NiRh2 in Immm by MACE-MPA-0 (machine-learned potential) => incompressibility 245 GPa
Pb2AlNbO6 in P4/mmm, biaxial ε∥ = +2%, (001) plane by DFT (PBEsol) => elastic strain energy 10.44 meV atom⁻¹, average in-plane normal stress (+ tensile, − compressive) 6.594 GPa